First-principles data

## wurtzite GaP (P63mc), +4.5% biaxial strain in the (11-20) plane, other dimensions held
PET-MAD-S 1.6 (machine-learned potential) results
lowest q = 0 optical phonon frequency ν_opt (minus sign if imaginary): 88.28 cm^-1

## Pd₃ZrSi₂Ge₂ (Pm, monoclinic)
MACE-MPA-0 (machine-learned potential) results
lowest q = 0 optical phonon frequency ν_opt (minus sign if imaginary): 72.30 cm^-1

## InY₂N₃ (P3̄m1, trigonal)
GGA-PBEsol results
lowest q = 0 optical phonon frequency ν_opt (minus sign if imaginary): 95.28 cm^-1
average high-frequency dielectric constant: 9.154
static refractive index n(0) averaged over directions: 3.026

## HgCd₂S₃ (P3m1, trigonal), -1% biaxial strain in the (0001) plane
Stillinger-Weber (force field) results
lowest q = 0 optical phonon frequency ν_opt (minus sign if imaginary): 60.55 cm^-1

## NbLi₂AsO₆ (R3, rhombohedral)
MACE-MPA-0 (machine-learned potential) results
lowest q = 0 optical phonon frequency ν_opt (minus sign if imaginary): 128.1 cm^-1

## AlSr₂SbO₆ (Fm3̄m, cubic)
GGA-PBE results
lowest q = 0 optical phonon frequency ν_opt (minus sign if imaginary): -90.17 cm^-1
average high-frequency dielectric constant: 4.000

## LiBiCl6 (R-3)
PET-OMat-S (machine-learned potential) results
lowest q = 0 optical phonon frequency ν_opt (minus sign if imaginary): 12.01 cm^-1

## SnNi₂LaGe (I4mm, tetragonal)
PET-OMat-S (machine-learned potential) results
lowest q = 0 optical phonon frequency ν_opt (minus sign if imaginary): -25.45 cm^-1

## ordered Na₀.₅Li₂.₅As (P3m1, trigonal)
DFT-LDA results
lowest q = 0 optical phonon frequency ν_opt (minus sign if imaginary): 78.97 cm^-1

## tetragonal PbTiO3 (P4mm)
PET-OMAD-S (machine-learned potential) results
lowest q = 0 optical phonon frequency ν_opt (minus sign if imaginary): 90.08 cm^-1

## HfAl₂SrO₆ (R32, rhombohedral)
GGA-PBEsol results
lowest q = 0 optical phonon frequency ν_opt (minus sign if imaginary): -227.6 cm^-1

## YSn3 (Fm-3m), at 3 GPa
PET-OMat-S (machine-learned potential) results
lowest q = 0 optical phonon frequency ν_opt (minus sign if imaginary): 76.88 cm^-1

## ordered HfVW₀.₅Mo₀.₅ (C2/m, monoclinic)
SevenNet-0 (machine-learned potential) results
lowest q = 0 optical phonon frequency ν_opt (minus sign if imaginary): 45.91 cm^-1

## ordered Zr₀.₅Ti₀.₅O₂ (P2/c, monoclinic)
r2SCAN meta-GGA results
lowest q = 0 optical phonon frequency ν_opt (minus sign if imaginary): 111.9 cm^-1

## Fe5Ni3Pt2 (R-3m)
EAM (force field) results
lowest q = 0 optical phonon frequency ν_opt (minus sign if imaginary): 85.53 cm^-1

## Al4PAs3 (P-4m2)
GFN1-xTB (tight binding) results
lowest q = 0 optical phonon frequency ν_opt (minus sign if imaginary): 54.73 cm^-1

## CdHgTe2 (P3m1), -1% uniaxial strain along [11-20]
PBEsol+D3 results
lowest q = 0 optical phonon frequency ν_opt (minus sign if imaginary): 15.76 cm^-1

## PbSn₄Ge₅ (R3m, rhombohedral)
MACE-MPA-0 (machine-learned potential) results
lowest q = 0 optical phonon frequency ν_opt (minus sign if imaginary): 20.61 cm^-1

## α-PbO2-type tin dioxide (Pbcn, orthorhombic)
rigid-ion Morse (force field) results
lowest q = 0 optical phonon frequency ν_opt (minus sign if imaginary): 160.3 cm^-1

## tetragonal lanthanum oxyfluoride (P4/nmm, tetragonal)
GGA-PBEsol results
lowest q = 0 optical phonon frequency ν_opt (minus sign if imaginary): 125.5 cm^-1
average high-frequency dielectric constant: 3.642
static refractive index n(0) averaged over directions: 1.908
birefringence (n_e − n_o): -0.114

## Cd2AsI (P3m1), +4.5% shear strain between [0001] and [1-100]
PET-OMAD-S+D3(BJ) (machine-learned potential) results
lowest q = 0 optical phonon frequency ν_opt (minus sign if imaginary): 32.57 cm^-1

## tantalum ditelluride (R3̄m, rhombohedral), +1.5% uniaxial strain along [11-20]
DFT-LDA results
lowest q = 0 optical phonon frequency ν_opt (minus sign if imaginary): 111.7 cm^-1

## Ti₃WSi₂Ge₂ (Pm, monoclinic)
PET-OMat-S (machine-learned potential) results
lowest q = 0 optical phonon frequency ν_opt (minus sign if imaginary): 96.27 cm^-1

## molybdenum diselenide, nanosheet, +0.5% biaxial strain in its plane
GFN1-xTB (tight binding) results
lowest q = 0 optical phonon frequency ν_opt (minus sign if imaginary): 139.3 cm^-1

## InScS₂Te (Imm2, orthorhombic)
PET-OMat-S (machine-learned potential) results
lowest q = 0 optical phonon frequency ν_opt (minus sign if imaginary): 17.63 cm^-1

## Zr5TiN6 (C2/m)
PET-OMat-S (machine-learned potential) results
lowest q = 0 optical phonon frequency ν_opt (minus sign if imaginary): 122.5 cm^-1

## CoMn (P6̄m2, hexagonal), +3% uniaxial strain along [0001], other dimensions held
GGA-PBEsol results
lowest q = 0 optical phonon frequency ν_opt (minus sign if imaginary): 206.0 cm^-1

## TiHf₂C₂N (I4mm, tetragonal)
PET-MAD-S 1.6 (machine-learned potential) results
lowest q = 0 optical phonon frequency ν_opt (minus sign if imaginary): 115.8 cm^-1

## HfSi₄C₅ (R3m, rhombohedral)
PET-MAD-S 1.6 (machine-learned potential) results
lowest q = 0 optical phonon frequency ν_opt (minus sign if imaginary): 57.60 cm^-1

## Hf5SiN8 (I-4)
PET-OMat-S (machine-learned potential) results
lowest q = 0 optical phonon frequency ν_opt (minus sign if imaginary): 15.96 cm^-1

## V₂NbHfO₈ (C2/m, monoclinic)
MACE-MPA-0 (machine-learned potential) results
lowest q = 0 optical phonon frequency ν_opt (minus sign if imaginary): -351.4 cm^-1

## WHfN₂ (P3̄m1, trigonal)
MACE-MPA-0 (machine-learned potential) results
lowest q = 0 optical phonon frequency ν_opt (minus sign if imaginary): 93.99 cm^-1